DFT results

When magnesium peroxide [Pa-3] (-3% isotropic strain within the (001) plane) is calculated with LDA, the strain energy Es is 17.90 meV atom⁻¹ and the average in-plane normal stress (+ tensile, − compressive) is -10.77 GPa.

When ZnCdSeTe [Pmm2] (+3% isotropic strain within the (001) plane) is calculated with PBEsol, the strain energy Es is 7.620 meV atom⁻¹ and the average in-plane normal stress (+ tensile, − compressive) is 1.482 GPa.

When TiPtSSe3 [Pm] (+0.75% biaxial strain in the (100) plane) is calculated with r2SCAN+D3(BJ), the strain energy Es is 1.140 meV atom⁻¹ and the average in-plane normal stress (+ tensile, − compressive) is 1.146 GPa.

We ran r²SCAN on chalcopyrite-type CuPN2 (+2.4% [001] uniaxial strain, lateral dimensions fixed) and found that its strain energy Es is 5.640 meV atom⁻¹ and its uniaxial stress σ (positive in tension) is 8.431 GPa.

We ran rVV10 on skippenite (Bi2Se2Te) (under biaxial strain of +1.5% in the (0001) plane, other dimensions fixed) and found that its strain energy Es is 4.279 meV atom⁻¹ and its average in-plane normal stress (+ tensile, − compressive) is 1.388 GPa.

When HgZn2CdSeTe3 [Cm] (under biaxial strain of +2% in the (001) plane, other dimensions fixed) is calculated with PET-OMAD-S+D3(BJ) (machine-learned potential), the strain energy Es is 7.205 meV atom⁻¹ and the average in-plane normal stress (+ tensile, − compressive) is 1.951 GPa.

We ran MACE-MPA-0 (machine-learned potential) on germanium disulfide [I-42d] (under biaxial strain of +2.4% in the (110) plane, other dimensions fixed) and found that its strain energy Es is 5.099 meV atom⁻¹ and its average in-plane normal stress (+ tensile, − compressive) is 1.292 GPa.

We ran r²SCAN on ordered Ga0.4Al0.6As [Cm] (-0.8% axial strain in the [100] direction) and found that its strain energy Es is 0.620 meV atom⁻¹ and its uniaxial stress σ (positive in tension) is -1.089 GPa.

We ran MS2 on zinc blende Si0.5Ge0.5 (+0.75% axial strain in the [110] direction) and found that its strain energy Es is 0.753 meV atom⁻¹ and its uniaxial stress σ (positive in tension) is 1.185 GPa.

We ran PBEsol on half-Heusler IrTiSb (+2.4% axial strain in the [110] direction) and found that its strain energy Es is 6.019 meV atom⁻¹ and its uniaxial stress σ (positive in tension) is 4.423 GPa.

When CdAg2GeSeTe3 [Cm] (+1% axial strain in the [100] direction) is calculated with SG4, the strain energy Es is 0.319 meV atom⁻¹ and the uniaxial stress σ (positive in tension) is 0.358 GPa.

When chalcopyrite CuInS2 [I-42d] (+1.5% biaxial strain in the (001) plane) is calculated with PET-MAD-S 1.6 (machine-learned potential), the strain energy Es is 1.649 meV atom⁻¹ and the average in-plane normal stress (+ tensile, − compressive) is 0.820 GPa.

When MgPb3SnS5 [R3m] (-3.6% uniaxial strain along [0001], other dimensions held) is calculated with PET-OMAD-S (machine-learned potential), the strain energy Es is 8.805 meV atom⁻¹ and the uniaxial stress σ (positive in tension) is -3.331 GPa.

We ran MACE-MPA-0 (machine-learned potential) on titanium orthosilicate [F-43m] (+3% isotropic strain within the (001) plane) and found that its strain energy Es is 9.395 meV atom⁻¹ and its average in-plane normal stress (+ tensile, − compressive) is 2.397 GPa.

We ran PET-OMAD-S (machine-learned potential) on CrB-type vanadium monoboride (+1.2% isotropic strain within the (100) plane) and found that its strain energy Es is 4.599 meV atom⁻¹ and its average in-plane normal stress (+ tensile, − compressive) is 6.881 GPa.

We ran r²SCAN on ilmenite sodium niobate (-2% isotropic strain within the (0001) plane) and found that its strain energy Es is 9.701 meV atom⁻¹ and its average in-plane normal stress (+ tensile, − compressive) is -6.176 GPa.

We ran rev-vdW-DF2 on ilmenite-type lithium niobate [R-3] (applied [1-100]–[11-20] shear of +3%) and found that its strain energy Es is 1.804 meV atom⁻¹ and its τ is 1.678 GPa.

We ran r²SCAN on Mg4CdS4Se [I-4m2] (-4.5% isotropic strain within the (110) plane) and found that its strain energy Es is 18.11 meV atom⁻¹ and its average in-plane normal stress (+ tensile, − compressive) is -2.857 GPa.

We ran LDA on ordered K0.4Li0.6I [C2/m] (applied [001]–[010] shear of +3.6%) and found that its strain energy Es is 1.276 meV atom⁻¹ and its τ is 0.361 GPa.

We ran PET-OMAD-S (machine-learned potential) on SrCa2Ga4 [Immm] (+3.6% biaxial strain in the (001) plane) and found that its strain energy Es is 14.72 meV atom⁻¹ and its average in-plane normal stress (+ tensile, − compressive) is 2.478 GPa.

When scheelite-type LuVO4 [I41/a] (+2.4% biaxial strain in the (110) plane, other dimensions held) is calculated with r²SCAN, the strain energy Es is 14.10 meV atom⁻¹ and the average in-plane normal stress (+ tensile, − compressive) is 7.838 GPa.

We ran PBEsol+D3(BJ) on AlN [P42/mnm] (-1.5% uniaxial strain along [110]) and found that its strain energy Es is 2.207 meV atom⁻¹ and its uniaxial stress σ (positive in tension) is -4.396 GPa.

When Ag2CO3 [P21/m] (+2.25% shear strain between [001] and [010]) is calculated with PET-OMat-S+D3(BJ) (machine-learned potential), the strain energy Es is 0.520 meV atom⁻¹ and the τ is 0.585 GPa.

When Co4PtAl5 [P4/mmm] (+2.25% shear strain between [110] and [001]) is calculated with MACE-MPA-0 (machine-learned potential), the strain energy Es is 2.261 meV atom⁻¹ and the τ is 2.646 GPa.

We ran OFR2 on Pd2Ba2SiGe5 [Amm2] (applied [010]–[100] shear of +3.6%) (remark: doubtful) and found that its strain energy Es is 1.950 meV atom⁻¹.

When TiSnO3 [P2_1/m] (+2.4% isotropic strain within the (010) plane) is calculated with rVV10, the strain energy Es is 3.853 meV atom⁻¹ and the average in-plane normal stress (+ tensile, − compressive) is 1.610 GPa.

When AlKSiO4 [I-4] (+3.6% isotropic strain within the (110) plane) is calculated with r2SCAN+D4, the strain energy Es is 13.20 meV atom⁻¹ and the average in-plane normal stress (+ tensile, − compressive) is 3.753 GPa.

We ran LDA on Mg2Si2PSbAs2 [C2] (+3% isotropic strain within the (001) plane) and found that its strain energy Es is 13.35 meV atom⁻¹ and its average in-plane normal stress (+ tensile, − compressive) is 2.925 GPa.

When PbSn2Si [P-6m2] (-3% axial strain in the [0001] direction) is calculated with LDA, the strain energy Es is 7.957 meV atom⁻¹ and the uniaxial stress σ (positive in tension) is -2.854 GPa.

We ran BLYP on In3AgSb2Te2 [P-4m2] (under biaxial strain of +3% in the (001) plane, other dimensions fixed) and found that its strain energy Es is 12.89 meV atom⁻¹ and its average in-plane normal stress (+ tensile, − compressive) is 1.686 GPa.

We ran PET-OMAD-S (machine-learned potential) on Zn3BeTe4 [R3m] (applied [1-100]–[0001] shear of +4.5%) and found that its strain energy Es is 3.884 meV atom⁻¹ and its τ is 1.059 GPa.

When Li2RbSbBr6 [R-3] (+1.6% isotropic strain within the (0001) plane) is calculated with vdW-DF-cx, the strain energy Es is 1.872 meV atom⁻¹ and the average in-plane normal stress (+ tensile, − compressive) is 0.558 GPa.